First-principles data

Compound & Symmetry & Case & Method & Remark & Result \\
\hline
Br:CdS in the wurtzite (P6₃mc) structure at [Br] = 5.5×10²⁰ cm⁻³, i.e. 2.78% of the S sites & - & ordered neutral dopants, lattice constants fixed at pristine r2SCAN+rVV10 values & r2SCAN & not checked against measurements & mean linear strain ε_lin if the fixed-cell constraint were released 0.370 %; strain along the c axis if the cell were allowed to relax 0.490 %; strain normal to the c axis if the cell were allowed to relax 0.310 %; Δa/a per unit doping concentration 6.68 Å³; calculated strain-only band gap change ΔEg on doping -0.031 eV \\
Al2AsSb & P-4m2 & interstitial Ti atom, ordered alloy & r²SCAN+rVV10 & - & nearest-neighbour distance dNN of Ti (neighbour: Al), charge +2 2.76 angstrom; nearest-neighbour distance dNN of Ti (neighbour: Al), charge +1 2.74 angstrom \\
Ag diffusion along the coincidence interface of Cu(111) with N-terminated wurtzite AlN(000-1) & - & 13:9 coincidence cell, rotation angle 13.9°, AlN strained by -2.2% and -2.2% & r2SCAN & this method missed its lab check; an idealized interface; the cell's two interfaces act on each other across the thin layer & segregation energy, E_seg, with respect to the most stable bulk site in Cu (negative for attraction) -0.37 eV \\
ClF3 adsorbed on CH3-terminated Si(111), with one CH3 on each top Si atom & - & coverage 0.87 per nm², reacted: split into FCl (unbound), CH3F (with CH3 from the surface, unbound) and F (on Si), 2 Cl-F bonds opened & r²SCAN+rVV10 & not checked against measurements & adsorption energy with surface reaction, referenced to the gas-phase molecule (exothermic negative) -4.59 eV \\
Zn substituting for Hf near the a-HfO2/a-In3GaZn2O8 interface & - & 6-coordinated site (all O) in amorphous HfO2, 5.4 Å away from interface 1 & HSE06 & one site in one model; involves a charge at which the stack's own anions bond to each other; this method missed its lab check; includes rebonding & configuration-coordinate difference ΔQ between the 0 and -2 charge states 13.9 amu^½ Å \\
bare monoclinic HfO2(001) & - & C atom (bonded to 3 H and C; one of 2 alike) of intact adsorbed iPrOH, coverage 0.95 per nm² & HSE06 ΔSCF on r²SCAN+rVV10 geometries & not checked against measurements; the surface is metastable, as it has a lower form; at best metastable, as a reacted form is lower; a bond of the surface opens & core-level C 1s binding-energy shift relative to C bonded to 3 H and C in gaseous iPrOH, a mean over 2 such atoms 0.02 eV \\
the reaction RuOF4* → RuOF3* + F* on Ru(0001) precovered with 11.8 H per nm² & - & 1.02 nm² cell & rev-vdW-DF2 & - & transition-state Ru–F bond length for the bond being broken 2.60 angstrom; modulus of the imaginary harmonic frequency of the transition structure on a rigid slab 45 cm^-1; net atomic Bader charges summed over the adsorbate in the transition state -1.55 e; ZPE correction to the forward barrier -0.02 eV \\
freestanding (011)-oriented ZrO2 thin film 12 cation layers thick, cut from the ferroelectric orthorhombic Pca2_1 phase & - & Ps along c, 1 × (OH⁻ on the + face, H⁺ on the − face) adsorbed per cell of area 38 Å² & r²SCAN+rVV10 & not checked against measurements; the bare film is only metastable & H2O uptake energy of the bare film, normalised to the number of charge pairs placed on its faces (negative if favourable) -3.824 eV \\
the reaction Ti(N(CH3)2)2Cl2* + SiCl3* → Ti(N(CH3)2)2Cl* + SiCl4* on Si/Ti-terminated Ti5Si3(0001) & - & - & r²SCAN+rVV10//rev-vdW-DF2 & this method puts whole depositions too far uphill; run without spin, with rev-vdW-DF2's change with spin added; the program warned about an electronic state & reaction energy with each species adsorbed separately 1.27 eV \\
the gas-phase ion-pair formation e⁻ + BMe3(SMe2) → BMe2(SMe2)⁺ + CH3⁻ + e⁻ & - & - & CCSD(T)//ωB97X-D3(BJ) & not checked against measurements & thermochemical threshold at 0 K 8.66 eV \\
Si(ads) on Pt(111) & - & - & rev-vdW-DF2 & - & q_ads (Bader) 1.17 e; adsorption-induced work function shift Δφ for a surface area of 1.29 nm² per adsorbate -0.23 eV; ω_max of the adsorbate (harmonic) 336 cm^-1 \\
adlayer of cod on Al/Cu-terminated θ-CuAl2(101) & - & 1.88 nm² cell, cod: 1,5-cyclooctadiene & optB88-vdW//rev-vdW-DF2 & not checked against measurements; a forced packing, past saturation & average adsorption energy per adsorbate at a coverage of 4.3 nm⁻² (negative if bound) -0.08 eV \\
zinc oxide & - & substitutional Na impurity at the Zn site adjacent to the O vacancy, charge 0, spin 1/2, about Cs symmetry, nucleus: O with 4 Zn at 1.93 to 2.01 Å, 4.6 Å from the atom with the most spin & HSE06 & this charge is never the stable one & atomic p spin population ρp (PAW sphere) 0.017 electrons \\
slab of orthorhombic Hf0.5Zr0.5O2 between the (001) faces of two tungsten electrodes, with a further 6.0 O atoms per square nanometre & - & W atom (bonded to 2 O at 2.07 to 2.20 Å and 6 W at 2.52 to 3.19 Å; 2.1 Å from the defect's centre; in the electrode's outer plane that the polarization points away from) at an O vacancy (1.4 Å outside the electrode's outer plane that the polarization points away from) in a stack & LAK ΔSCF on r²SCAN geometries & atoms' shifts narrowly missed their lab check; one small model of the interface; the stack has a lower, rebuilt form; atoms move off their sites; the defect has rebonded away from its first site & W 4f7/2 BE (vs. EF, calibrated to one measured line) 31.39 eV; W 4f CLS vs. the average BE in the defect-free electrode interior 0.35 eV \\
reactant-side complex (gas-phase protolysis, Hf(NH2)2I2 + NH3 → Hf(NH2)3I + HI) & - & spin-zero state & ωB97X-D3(BJ) & - & S − ΣS(free reactants) at 298 K, 1 bar -148.3 J/(mol K); q_Hirshfeld (first reactant fragment) -0.23 e \\
orthorhombic lead zirconate & - & substitutional Re impurity at the Pb site, at the 4h position with 8 O nearest neighbours, average bond length 2.73 Å & r²SCAN with HSE06 band edges & - & zero-phonon line energy E_ZPL for capture of a hole by the defect with charge +2 1.96 eV; dFC (hole capture, initial charge state +2) 1.17 eV; average phonon energy ⟨ħω⟩ for hole trapping at a defect of charge +2 51 meV; classical barrier height Eb for nonradiative h⁺ capture at q = +2 0.13 eV; emission bandwidth at 300 K for hole capture by a center of charge +2 0.66 eV \\